[PBE+U] Ti2SiO6 [C2, monoclinic] (remark: doubtful: it includes the strain energy of another functional's geometry): energy of mixing from SiO2 and TiO2 in the P3221 structure = 2.087 meV/atom
[PET-OMAD-S (machine-learned potential)] TiSi2O6 [C2]: energy of mixing from SiO2 and TiO2 in the P3221 structure = 6.346 meV/atom